First-principles data

We ran DFT-r2SCAN on W2ZrN4 (space group P-31m, no. 162) and found that its bulk elastic modulus is 263 GPa.

When NiLaN (space group P42/mmc, no. 131) is calculated with DFT-r2SCAN, the density ρ is 7.12 g/cm^3, the decomposition energy (negative if stable) is 89 meV/atom, the cohesion energy is 5.41 eV atom⁻¹ and the density of states at the Fermi energy is 0.33 per eV per atom.

We ran DFT-r2SCAN on Os2GeSi2 (space group Pbcn, no. 60) (temperature: 300) and found that its isotope-pure κ_ph at T = 300 K, averaged over directions (BTE, r2SCAN) is 6.04 W/m·K, its fractional four-phonon contribution to the inverse lifetime of heat-carrying phonons at 300 K from Boltzmann transport theory at the r2SCAN level is 7.0 % and its phonon MFP at 50% of cumulative κ_L at 300 K from the Boltzmann transport equation with r2SCAN is 79.2 nm.

We ran DFT-r2SCAN on SnCdAgLiSe4 (space group Pc, no. 7) and found that its density ρ is 5.05 g/cm^3, its decomposition energy (negative if stable) is -6 meV/atom and its cohesion energy is 3.04 eV atom⁻¹.

When Rh5FeMg4 (space group P4/mmm, no. 123) is calculated with DFT-PBEsol, the mean spin polarisation of the phonon-limited current is 18 %, the largest phonon-limited transport spin polarisation along any direction is 36 %, the magnitude of the mean phonon-limited current spin polarization is 18 % and the ρ_ph(300 K) along the most conductive axis is 5.55 micro-ohm cm.

We ran DFT-r2SCAN on zinc metasilicate (space group R3c, no. 161) and found that its electronic part of the relative permittivity (ε_el) is 3.72, its frequency of the lowest-lying optic mode at the zone centre is 104 cm-1, its max. Gamma-point phonon frequency (incl. LO/TO splitting) is 883 cm-1 and its mean polar phonon frequency is 135 cm-1.

When Be2N3H3B2F4 (space group P3, no. 143) is calculated with TASK, the calculated E_g^dir − E_g (TASK) is 0.00 eV.

When Ti3ZnO (space group Cmcm) is calculated with DFT-r2SCAN, the calculated electronic band gap is 0.00 eV.

We ran DFT-r2SCAN on Sc3O4 (space group I-43m, no. 217) and found that its calculated electronic band gap is 0.00 eV.

When AlZnSc2 (space group Fm-3m, no. 225) (spin-orbit: if heavy) is calculated with phonons alone in r²SCAN, at 300 K, the phonon-limited electrical resistivity at 300 K (r2SCAN, including any spin-orbit correction) is 21.28 micro-ohm cm and the electron MFP at 300 K (r²SCAN, incl. SOC correction if any) is 8.0 nm.

When FePr2LiO6 (space group P21/c, no. 14) is calculated with DFT-r2SCAN, the rigidity modulus is 68 GPa and the Young's modulus is 168 GPa.

When the (110) surface of YHfPd6 (space group Fm-3m) is calculated with DFT-r2SCAN, the workfunction is 3.97 eV.

When SnCdK2Te4 (space group I-42m, no. 121) is calculated with r²SCAN+rVV10, the total magnetic moment per atom is 0.00 Bohr magnetons per atom.

When ZrSe2S (space group P21/m, no. 11) is calculated with DFT-HSE06, the calculated minimum direct energy gap is 1.39 eV.

When Zn12MgBa (space group Fm-3c, no. 226) is calculated with DFT-r2SCAN, the rigidity modulus is 46 GPa and the Young's modulus is 114 GPa.

We ran r²SCAN+rVV10 on SnPd2YCaLi2Sb (space group P-4m2, no. 115) and found that its volume is 18.9 Å^3/atom.